First-principles data

Fe2Co3Ni3 (space group #99), +3% biaxial strain parallel to (001), zero out-of-plane strain / DFT-PBEsol / DOS within ~0.2 eV of EF: 0.808 states/eV per atom / near-EF spin polarization: -58.50 % / largest on-site spin moment: 2.758 μB / E(ε) − E(0): 26.67 meV/atom / average in-plane stress (tensile positive): 12.80 GPa
Bi3InN4 (space group #47) / LAK / DOS within ~0.2 eV of EF: 0.050 states/eV per atom
LaScTa2S8 (space group #8) / MACE-MPA-0 (machine-learned potential) / E_form: -1.2 eV/atom
ScTaSbP (space group #187), 5% unlike-species pairs, P-6m2 ordering / DFT-PBEsol / V/N: 20 Å³/atom
Sn2NF (space group #31), uniaxial strain ε = -3% along [100] / rev-vdW-DF2 (remark: doubtful) / calculated smallest valence-to-conduction band gap at the same k-point: 0.425 eV
CdZn2Te3 (space group #8), 39% unlike-species pairs, Cm ordering / PBE+D3(BJ) (remark: doubtful: it includes the strain energy of another functional's geometry) / ΔE relative to the Cm ordered structure (44% unlike pairs): -2.254 meV/atom
WReSe4 (space group #11) / PET-OMAD-S (machine-learned potential) (remark: doubtful: it includes the strain energy of another functional's geometry) / E_form: -0.4 eV/atom
TlBiTeSe (space group #12) / DFT-PBE / E_form: -0.4 eV/atom
Sc6In2CN (space group #225) / DFT-PBE / V/N: 18 Å³/atom
Mg4SnGe (space group #123) / DFT (r2SCAN) / E_form: -0.3 eV/atom
Al3GaAs4 (space group #215), under biaxial strain of +3% in the (111) plane / PBEsol+D3(BJ) / hole conductivity effective mass (directional harmonic mean): 0.141 mₑ
ZnGaAl (space group #166) / PET-OMat-S (machine-learned potential) (remark: without LO-TO splitting) / highest phonon wavenumber at q = 0 (without LO–TO splitting): 237 cm⁻¹